When Ga2InLuO6 (P-3m1, trigonal) is calculated with PBE, the directionally averaged hole effective mass (harmonic mean) is 2.432 m_e.